According to HSE, interstitial H (charge 0; as H on metal; nearest metals Zn at 1.8 Å, Zn at 1.8 Å, In at 2.7 Å, Ga at 2.9 Å and In at 3.1 Å) in low-density amorphous InGaZnO4 (4.75 g/cm³) (remark: not checked against measurements; a learned potential made the glass; the structure isn't a minimum in HSE06) has an E(q) − ½[E(q−1) + E(q+1)], positive when this form is never stable, hydride only at -1 of 2.22 eV. According to r2SCAN on r2SCAN+rVV10 geometries, a C atom (in C4H12NSi; bonded to 2 H, N and C; C-N 1.48 Å, C-C 1.52 Å) of the adsorbed product of the step O-H* + SiH2(NEt2)2 → O-SiH2(NEt2)* + HNEt2 on hydroxylated monoclinic (-111) HfO2 with surface densities of 2.3 × 10¹⁴ cm⁻² terminal OH, 2.3 × 10¹⁴ cm⁻² bridging OH and 2.3 × 10¹⁴ cm⁻² H2O (coverage 0.76 × 10¹⁴ cm⁻²) (remark: the product may have lower forms) has a Bader charge on C in the ground state of 0.36 e, a Bader charge of C with the core hole (hole charge included) of -0.77 e and an adsorbate Bader electron gain in the core-hole state (overstates charge transfer) of 0.13. According to HSE, O-decorated Si dangling bond with three Si back-bonds near the nitrided SiO2/Si(001) interface (1.4 Å deep in Si, measured from interface 1) (remark: one site in one model; the passivant also bonds to other atoms) has a net spin magnetic moment in charge state -1 of 0.00 μ_B, a minimum bond length at the O atom (O–Si bond), charge state -1 of 1.639 Å and an intrinsic atomic orbital (IAO) partial charge of O in charge state -1 of -0.90 e. At the LC-ωPBE-D3(BJ)/SMD//B3LYP-D4 level, the wet chemical oxidation of the Si-Ge bond in SiGe (cluster model SiF3-Ge(SiH3)3) by aqueous H2O2 (3 extra explicit H2O, [etchant] = 1 M, multistep oxidation pathway) (remark: this method missed its lab check; the change with temperature is unreliable; ωB97M-V's barriers for Ge and SiGe are far above those from measured etch rates) shows a log10 of the Eyring rate constant per bond (s⁻¹) at 80 °C and 1 M etchant of 0.3. According to ωB97M-V/SMD//B3LYP-D4, Si–N bond cleavage in Si(OH)3-N(CH3)SiH3 (a cluster model of SiCN) by F⁻ in aqueous solution (1 M etchant, 3 more waters treated explicitly, associative channel) (remark: this method missed its lab check) has a ΔGRC relative to isolated reactants (T = 25 °C) of 15.5 kJ mol⁻¹, a G_rel of the 1st TS (forming Si–F bond, 25 °C, zero at separated reactants) of 46.4 kJ mol⁻¹, a Gibbs free energy at 25 °C of adduct intermediate Int1 referenced to the infinitely separated reactants of 33.3 kJ mol⁻¹, a free energy of the hydrogen-transfer transition state TS2 with respect to the isolated reactants at 25 °C of 61.6 kJ mol⁻¹, a Gibbs free energy of the second intermediate (adduct) relative to the separated reactants at 25 °C of 47.1 kJ mol⁻¹ and a TS3 free energy referenced to the free reactants (H transfer, 25 °C) of 51.6 kJ mol⁻¹. According to RPBE//rev-vdW-DF2, the reaction WO2Cl2(g) + 3 CH3CH(CH3)OH(g) → W(s) + 3 CH3C(CH3)O(g) + 2 HCl(g) + 2 H2O(g) (remark: this method missed its lab check, putting depositions too far uphill) has an electronic contribution to the reaction energy of 2.76 eV, a ΔG_rxn (200 °C, each gas at 1 bar) of 0.15 eV, a ΔG_rxn (300 °C, each gas at 1 bar) of -0.31 eV and a ΔG_rxn (400 °C, each gas at 1 bar) of -0.78 eV. According to r²SCAN, the recoil ejection of O from the surface of O/Cu(111) at a coverage of 9.1 atoms/nm² (outermost O atom with 3 O-Cu bonds to the surface, recoil along the outward surface normal, 0.66 nm² cell, 0 K) has a mean length of its O–Cu bonds with the surface prior to the kick of 1.83 Å, a pre-recoil Bader charge QB of the O that receives the kick of -0.99 e and a mean Bader charge ⟨q_Cu⟩ of its bonding partners before the recoil of 0.62 e. At the r2SCAN+rVV10 level, polar orthorhombic (Pca21) HfO2 with Sc on 6.25% of the cation sites and H on 3.12% of the anion sites (zero stress, single Hf30Sc2O62H2 SQS, homogeneous polarization switching via Pbcm, O ions crossing the cation planes) shows a mean anion travel with respect to the cation sublattice of 0.700 Å and a path-averaged Z* per anion of -1.97 e.